Simulation summary

According to r²SCAN, As substituting for S (site 2 of 2) in Cu2B2S3Se [C2] (1 in 12) has a substitution energy E_sub of 1.6 eV.
According to LDA, Cl substituting for S in TiSn3S4Te4 [C2/m] (1 in 12) (remark: doubtful: it includes the strain energy of another functional's geometry) has a substitution energy E_sub of -1.0 eV.
According to r2SCAN+rVV10+SOC, a substitutional gold impurity at the silver site (Au_Ag) in AgCd₂InSe₄ [I-42m] (1 in every 4 substituted) has a substitution energy E_sub of 0.7 eV.
According to SOGGA, Bi substituting for Te (site 3 of 3) in Pb2SeTe [Pm] (1 in 6) has a substitution energy E_sub of 1.3 eV.
According to PET-OMat-S (machine-learned potential), Sb substituting for Se in Mo2SSeTe2 [P1] (1 in 6) (remark: doubtful: it includes the strain energy of another functional's geometry) has a substitution energy E_sub of 1.5 eV.
According to HSE, a substitutional lead impurity at the magnesium site (Pb_Mg) in Al₃Ca₂MgPt₄ [P-4m2] (1 in every 4 substituted) has a substitution energy E_sub of 1.4 eV.
According to r²SCAN, a substitutional nitrogen impurity at the selenium site (N_Se) (site 2 of 4) in SSeZn₂ [Pm] (1 in every 8 substituted) has a substitution energy E_sub of 3.2 eV.
At the rVV10 level, Cl substituting for S (site 4 of 5) in Ge4Sb4S5Te5 [P1] (1 in 10) shows a substitution energy E_sub of -0.3 eV.
According to AM05, Pt substituting for Al (site 4 of 7) in MoAl4 [Cm] (1 in 24) (remark: doubtful: it includes the strain energy of another functional's geometry) has a substitution energy E_sub of -0.9 eV.
According to SCAN+rVV10, a substitutional hydrogen impurity at the oxygen site (H_O) (1-fold site) in F₃O₄PSn₃ [P1] (1 in every 12 substituted) (remark: doubtful: it includes the strain energy of another functional's geometry) has a substitution energy E_sub of 5.5 eV.
At the SG4 level, a substitutional platinum impurity at the silver site (Pt_Ag) (next to 3 La and 6 Mg) in AgLaMg [P31m] (1 in every 9 substituted) shows a substitution energy E_sub of -1.5 eV.
According to r2SCAN+rVV10, a substitutional gallium impurity at the iron site (Ga_Fe) in Br₄FeLi₂ [Cmmm] (1 in every 4 substituted) has a substitution energy E_sub of 0.4 eV.
At the r2SCAN+D3(BJ)-ATM level, a substitutional gold impurity at the silver site (Au_Ag) in AgCu₇ [Cmmm] (1 in every 4 substituted) (remark: doubtful: it includes the strain energy of another functional's geometry) shows a substitution energy E_sub of -0.5 eV.
At the HSE level, a substitutional bismuth impurity at the tellurium site (Bi_Te) (site 4 of 8) in Cd₅Mg₃Te₈ [Pm] (1 in every 16 substituted) (remark: doubtful: it includes the strain energy of another functional's geometry) shows a substitution energy E_sub of 2.6 eV.
At the optPBE-vdW level, a substitutional beryllium impurity at the nickel site (Be_Ni) in Cu3Au-type Ni₃Pt (1 in every 24 substituted) (remark: doubtful: it includes the strain energy of another functional's geometry) shows a substitution energy E_sub of -0.8 eV.
According to r2SCAN+D3(BJ), a substitutional zinc impurity at the arsenic site (Zn_As) (site 1 of 4) in anorpiment (As₂S₃) [P-1] (1 in every 16 substituted) has a substitution energy E_sub of 0.4 eV.